Simulation summary

| Compound | Space group | Case | Functional | Result |
|---|---|---|---|---|
| tetragonal AgBiMo2O8 | I-4, No. 82 | conduction electrons | r2SCAN + SOC | maximum S²σ/τ at 300 K 11 ×10¹⁰ W/(m K² s); maximum S²σ/τ at 600 K 26 ×10¹⁰ W/(m K² s); maximum S²σ/τ at 900 K 34 ×10¹⁰ W/(m K² s) |
| orthorhombic Tb2GeB2O8 | Pbcn, No. 60 | calculated at 300 K | DFT-r2SCAN | frequency below which phonons contribute 50% of κL in 100 nm grains 77 cm⁻¹; frequency below which phonons contribute 90% of κL in 100 nm grains 330 cm⁻¹ |